Computed values

## ScGdRb₂O₄ [#162]
an estimate of Ce³⁺'s light (r2SCAN+U ΔSCF and a learned potential's force constants, scaled to measurement) results
estimated Eem (Ce³⁺, 5d→4f): 1.72 eV

## YLaGe₂O₇ [#74], neutral vacancy on the O sublattice, O-rich
r²SCAN results
energy of formation: 5.19 eV

## WTa₃₅N₁₈ [#1]
r²SCAN results
formation enthalpy: -1.01 eV per atom

## Zr₃ScC₄ [#166]
r²SCAN results
compression modulus: 208 GPa